First-principles data

Ca2TiSnO6 (P4mm) by PBEsol+U (remark: doubtful) → reciprocal of the direction-averaged inverse hole effective mass 1.570 m0
InGaAlP3 (P3m1) by PBE → reciprocal of the direction-averaged inverse hole effective mass 0.299 m0
Ga5AlN6 (Cm), +2.4% biaxial strain in the (010) plane by PBEsol → reciprocal of the direction-averaged inverse hole effective mass 0.379 m0, E(ε) − E(0) 15.99 meV per atom, ⟨σ_∥⟩ (tension positive) 9.375 GPa
MoWS4, free-standing 2D crystal, +4.5% uniaxial strain in its plane, at right angles to a shortest lattice vector, other dimensions held by LAK → reciprocal of the direction-averaged inverse hole effective mass 1.806 m0
Cd3S2Se (Cm), -1.5% biaxial strain in the (100) plane by LDA → reciprocal of the direction-averaged inverse hole effective mass 0.219 m0, E(ε) − E(0) 2.543 meV per atom, ⟨σ_∥⟩ (tension positive) -1.071 GPa
GeSi11 (Pmm2), +2% uniaxial strain along [010] by PBEsol (remark: doubtful: the gap is so narrow that the bands may be inverted) → reciprocal of the direction-averaged inverse hole effective mass 0.211 m0
W2SSe3 (P3m1), -1.5% uniaxial strain along [1-100] by LDA → reciprocal of the direction-averaged inverse hole effective mass 0.841 m0, E(ε) − E(0) 3.071 meV per atom, uniaxial stress (tension positive) -3.368 GPa
KLaHf2O6 (Amm2), started as Amm2 by PW91 → reciprocal of the direction-averaged inverse hole effective mass 1.401 m0
Ta2O5 (Cm), +0.75% shear strain between [001] and [010] by LDA → reciprocal of the direction-averaged inverse hole effective mass 2.230 m0, E(ε) − E(0) 0.145 meV per atom, shear stress 0.499 GPa
Al4Sb3P (P-43m), +2% uniaxial strain along [111] by GLLB-SC → reciprocal of the direction-averaged inverse hole effective mass 0.241 m0
LiAgCl2 (P4/mmm) by PBEsol (remark: doubtful) → reciprocal of the direction-averaged inverse hole effective mass 0.967 m0
ScGa2AlO6 (R3), -2.25% biaxial strain in the (0001) plane, other dimensions held by PBEsol → reciprocal of the direction-averaged inverse hole effective mass 2.038 m0, E(ε) − E(0) 18.77 meV per atom, ⟨σ_∥⟩ (tension positive) -13.73 GPa
AlPb2NbO6 (Pmm2) by PBE → reciprocal of the direction-averaged inverse hole effective mass 0.527 m0
RbPbI2Br (P4/mmm), at 1 GPa by SCAN → reciprocal of the direction-averaged inverse hole effective mass 0.121 m0
GaSc5N6 (P-6m2) by PBEsol → reciprocal of the direction-averaged inverse hole effective mass 0.304 m0
anatase TiO2, -1% biaxial strain in the (110) plane by RPBE (remark: doubtful) → reciprocal of the direction-averaged inverse hole effective mass 1.477 m0; vs experiment: unstrained TiO2 (anatase, I41/amd): hole mass = 0.8 m_e
alpha-MgSO4, -2.25% uniaxial strain along [010] by PBEsol (remark: doubtful) → reciprocal of the direction-averaged inverse hole effective mass 2.042 m0
Mg3B2O6 (Pnnm), -4.5% biaxial strain in the (010) plane by PBEsol → reciprocal of the direction-averaged inverse hole effective mass 2.432 m0, E(ε) − E(0) 41.93 meV per atom, ⟨σ_∥⟩ (tension positive) -16.57 GPa
GeTiO4 (P63) by PBEsol (remark: doubtful) → reciprocal of the direction-averaged inverse hole effective mass 2.951 m0
Y2Se3 (Pnma), +1% biaxial strain in the (001) plane by rev-vdW-DF2 → reciprocal of the direction-averaged inverse hole effective mass 0.485 m0, E(ε) − E(0) 1.788 meV per atom, ⟨σ_∥⟩ (tension positive) 1.194 GPa
YAl2N3 (Cmc21), +2% uniaxial strain along [010], other dimensions held by PBEsol → reciprocal of the direction-averaged inverse hole effective mass 1.388 m0, E(ε) − E(0) 3.817 meV per atom, uniaxial stress (tension positive) 5.072 GPa
Ge2Si3 (R-3m) by optB88-vdW → reciprocal of the direction-averaged inverse hole effective mass 0.146 m0
CaNb2O6 (Pbcn) by LDA (remark: doubtful) → reciprocal of the direction-averaged inverse hole effective mass 2.598 m0
LaLuAl2O6 (I-42m) by optB86b-vdW → reciprocal of the direction-averaged inverse hole effective mass 1.035 m0
InGaSe2, free-standing 2D crystal by PBE (remark: doubtful) → reciprocal of the direction-averaged inverse hole effective mass 2.924 m0
Al6PAs5 (Cm) by PBEsol → reciprocal of the direction-averaged inverse hole effective mass 0.251 m0, modulus of rigidity (Hill average) 40.59 GPa, VRH-averaged elastic modulus E 103.1 GPa, Poisson's ratio (Hill) 0.270, Vickers hardness H_V from an empirical formula 6.129 GPa
La2LuInO6 (R3) by r²SCAN → reciprocal of the direction-averaged inverse hole effective mass 1.835 m0
Ga4AlP5 (R3m), +4.5% shear strain between [11-20] and [1-100] by LAK → reciprocal of the direction-averaged inverse hole effective mass 0.293 m0
ScNaH2F2 (R3m) by rev-vdW-DF2 (remark: doubtful) → reciprocal of the direction-averaged inverse hole effective mass 2.485 m0
Ge3SiO8 (R-3), +1.6% uniaxial strain along [1-100], other dimensions held by PBE+D3(BJ) → reciprocal of the direction-averaged inverse hole effective mass 0.837 m0
In2AlGaN4 (P3m1), -1.6% uniaxial strain along [11-20] by PBEsol → reciprocal of the direction-averaged inverse hole effective mass 0.257 m0, E(ε) − E(0) 2.231 meV per atom, uniaxial stress (tension positive) -3.316 GPa
BiSbTe3, free-standing 2D crystal by PBEsol (remark: doubtful) → reciprocal of the direction-averaged inverse hole effective mass 0.474 m0